formula	case	functional	remark	binding energy offset of the tantalum 4f7/2 photoemission peak from the substrate's own peak [eV]	ΔBE_initial(Ta 4f7/2) vs. substrate peak [eV]	final-state contribution to the Ta 4f7/2 core-level shift relative to the substrate peak [eV]
clean (100) facet of the cubic polymorph of TaN (distorted structure)	surface Ta atom (bonded to 5 N, and to C of the adsorbate; 0.5 Å below the adsorbate-free surface's top heavy atom) beside reacted acetic acid (split into C2H3O (on Ta) and OH (on Ta)), θ = 0.65 nm⁻²	r2SCAN ΔSCF on r2SCAN+rVV10 geometries	its lab check passed, but had no case like this; the thin slab distorts; the surface is metastable, as it has a lower form; the slab is probably too thin, so it may be 0.4 eV off; other products may be lower	-0.59	-0.72	0.13